Simulation summary

Compound, System, Functional, Remark, Result
reaction Co(tmeda)Cl* → CoCl* + tmeda* on Co(0001), tmeda: tetramethylethylenediamine, harmonic transition-state theory on RPBE//rev-vdW-DF2, "no saddle, and the path may rise further", base-10 logarithm of the per-site reverse rate constant in s⁻¹ at 300 °C and unit coverages 8.1
Ga-site vacancy close to the HfO2/GaN(0001) interface, "6.1 Å into the GaN from interface 1, the Ga face, (0001), of GaN against HfO2, at a site bonded to 4 N, Fermi level at the VBM of GaN, against α-Ga", DFT (r2SCAN), one site in one model; a broken-symmetry spin state; not checked against measurements, E_form(q = +1) 7.37 eV